Computed values

According to HSE06 ΔSCF on r2SCAN+rVV10 geometries, an N atom (in C16H41N4Nb; bonded to H, 2 C and Nb; donating an H bond to O; N-C 1.49 Å, N-Nb 2.38 Å) of reacted Nb(NtBu)(NEt2)3 (turned into C16H41N4Nb (with H2 from the slab, on O)) on α-cristobalite SiO2(101) with 4.9 single silanols per nm² (coverage 0.61 per nm²) (remark: its lab check passed, but had no case like this; other products may be lower) has a core-level N 1s binding energy (from the vacuum level of the adsorbate-free surface, calibrated to one measured line) of 405.64 eV.